PBEsol ΔSCF on r²SCAN+rVV10 geometries predicts that an F atom (bonded to Zn of the surface) of reacted ClF3 (split into ClF2 (on O and Zn) and F (on Zn)) on hydroxylated wurtzite ZnO(0001), with 5.6 bridging OH per nm² (coverage 0.92 per nm²) (remark: its lab check passed, but had no case like this; the slab has an unscreened polarization field; the slab's own field lowers the top's lines by roughly 0.2 eV against the substrate's; other products may be lower) has an E_B(F 1s) (adsorbate-free surface E_vac = 0, calibrated to one experimental line) of 686.77 eV.
r²SCAN ΔSCF on r²SCAN+rVV10 geometries gives a surface F atom (bonded to Al; accepting an H bond from N; 0.1 Å below the adsorbate-free surface's top heavy atom; F-Al 1.68 Å) beside intact adsorbed NH3 on AlN(0001) with 3/4 ML of F (1 ML = one per top-layer Al atom) (adsorbate coverage of 1.00 per nm²) (remark: its lab check passed, but had no case like this; the slab has an unscreened polarization field; the slab's own field lowers the top's lines by roughly 0.55 eV against the substrate's; a bond of the surface opens) an E_B(F 1s) (adsorbate-free surface E_vac = 0, calibrated to one experimental line) of 690.99 eV.